Computed values

According to PBEsol, V(Te)^{0} (site 5 of 5) in ordered BiSbS0.5Te2.5 (P1) (30-atom cell) has a mean outward displacement of first-shell atoms from the defect site of -0.145 Å and a maximum host-atom displacement Δr_max of 0.356 Å.

According to PET-OMat-S+D3(BJ) (machine-learned potential), the ordered Ga1.5Al0.5S3 (010) surface (Cm) (5.5 Å film) (remark: doubtful: the cells may differ in a second way, such as a distortion that only some of them made, so their differences needn't come from the stated change) has an E_surf of 0.44 J m-2.

At the PBEsol level, ordered Mg0.2Cd0.2Zn0.6Se (Imm2) shows an E_f of -0.74 eV per atom.

According to r2SCAN, a neutral C interstitial in Ti3Co3Ge2Si (P3) (27-atom cell) has a density of states N(E) averaged over approximately EF ± 0.4 eV of 0.633 states/eV per atom.